Compound	Case	Theory	Remark	Result
substitutional carbon (C_O) near the interface in an amorphous SiO₂-on-InGaZnO₄ stack, both layers amorphous	at a depth of 2.2 Å in amorphous InGaZnO₄ from interface 2	r²SCAN	one site in one model; one charge is only metastable; includes a wider rearrangement of the stack; an unsure charge correction; the same calculation in HSE06 missed its lab check	transition level above valence band of amorphous InGaZnO4 (+4/+3) 2.96 eV
substitutional carbon (C_O) near the interface in an amorphous Al₂O₃-on-InGaZnO₄ stack, both layers amorphous	at a depth of 2.8 Å in amorphous InGaZnO₄ from interface 1	TASK	one site in one model; the glass itself may hold the carrier; includes a wider rearrangement of the stack; an unsure charge correction; the same calculation in HSE06 missed its lab check	transition level above valence band of amorphous InGaZnO4 (+6/+4) 1.83 eV